Computed values

According to LAK, Ga3B5N7P (P3m1, No. 156) has a mean electron effective mass of 0.90 electron masses.